Calculated properties

We ran r2SCAN ΔSCF on r2SCAN+rVV10 geometries on an F atom (in F6Mo; bonded to Mo, and to Ga of the surface; accepting an H bond from O; one of 2 alike) of reacted MoF6 (split into F5MoO (with O from the slab, on Ga) and F (on Ga)) on hydroxylated β-Ga₂O₃(010) (5.8 terminal OH/nm², 5.8 bridging OH/nm²) (coverage 0.73 per nm²) (remark: its lab check passed, but had no case like this; other products may be lower) and found that its core-level F 1s binding energy (from the vacuum level of the adsorbate-free surface, calibrated to one measured line) is 689.69 eV. When F⁻-mediated splitting of InCl₂(H₂O)-OIn(OH)₂(H₂O) (In₂O₃ model cluster) at its In–O bond under aqueous conditions (3 further explicit waters, etchant at 1 mol/L, a path on which the metal first binds the new group) is calculated with ωB97M-V/SMD//B3LYP-D4 (remark: this method missed its lab check; the change with temperature is unreliable; the metal has fewer neighbors than in many solids, so may react far more easily than its film; the metal may hold too few waters; ωB97M-V's barriers on metals are below measured ones; forms with a further bridge, which can be much lower, were left out), the Gibbs energy barrier at 80 °C (largest rise from the reactants or any minimum reached first) is 42.0 kJ/mol and the log10 of the Eyring rate per bond in s⁻¹ (80 °C, 1 mol/L of etchant) is 6.7. We ran DFT-r2SCAN on Li_i at the 90° Si-core Shockley partial in the basal plane of SiC (silicon carbide) (P6₃mc) (4H polytype, Burgers vector 1/3⟨1-100⟩, line along ⟨11-20⟩, glide plane (0001), core structure: glide set, with the single-period reconstruction, one defect per 12.3 Å of line) and found that its distance from Li to its nearest atom (in the bulk, charge +1) is 1.89 Å and its Löwdin charge of Li (in the bulk, charge +1) is 0.79 e. We ran DFT-r2SCAN on cobalt diffusing by the vacancy mechanism in IrAl (Pm-3m) (on Ir's site, paired with a vacancy of Ir) and found that its Bader charge of Co (at the transition state) is -1.15 e, its magnetic moment of Co (at the transition state) is 1.36 μB, its relaxation volume (at the transition state) is -0.8 Å³, its shortest Co-Al distance (at the transition state) is 2.26 Å and its shortest Co-Ir distance (at the transition state) is 2.88 Å. When arsenic at the magnesium position in MgO (magnesium oxide) (neutral, 1 unpaired electron, 1e20 defects/cm³) is calculated with r2SCAN + T-matrix and Boltzmann transport (remark: this method missed its lab check; leaves out scattering by the defect's spin or reorientation), the lattice thermal conductivity at 300 K (with only the defect's mass change) is 45.2 W/(m K) and the lattice thermal conductivity at 300 K (with only the defect's force-constant change) is 37.6 W/(m K). We ran PBEsol on r2SCAN+rVV10 geometries on a polar o-phase (Pca21) Hf₀.₅Zr₀.₅O₂ (011) film with 8 layers of metal ions and vacuum on both sides (polar axis c, Hf and Zr in alternate planes, at +1.5% biaxial strain, bare) (remark: not checked against measurements; includes the effect of the field from its faces' net charge; it may have no barrier to the lower form; only metastable) and found that its excess energy per surface area (mean of both faces, relative to the equally strained crystal) is 1.754 J/m² and its energy relative to the bulk monoclinic (P21/c) phase without strain is 602.6 meV per cation. We ran rev-vdW-DF2 on an ordered monolayer of the sulfonic acid C4H10O3S (R-SO3H → RSO3* + ½ H2, R = butyl) on clean Ir(111) single-crystal surface (4.49 molecules per nm², 2 per cell) (remark: not checked against measurements; a thicker slab probably binds a little more strongly) and found that its reaction energy per molecule (from the uncoated surface and the gas, negative if favourable) is -1.18 eV and its reaction energy per area (from the uncoated surface and the gas, negative if favourable) is -5.3 eV/nm². When a C atom (in C2H6ClSi; bonded to 3 H and Si; one of 2 alike) of reacted SiMe2Cl2 (split into C2H6ClSi (on O) and Cl (on Hf)) on a-HfO₂ with OH coverage of 6.7 nm⁻² (coverage 0.84 per nm²) is calculated with r2SCAN on r2SCAN+rVV10 geometries (remark: one small patch, and a learned potential made the glass; other products may be lower), the Bader charge of C (ground state) is -0.76 e, the Bader charge of C (with the core hole, counting its charge) is -1.42 e and the adsorbate's gain of Bader electrons with the core hole (which overstates the charge transfer) is 0.10.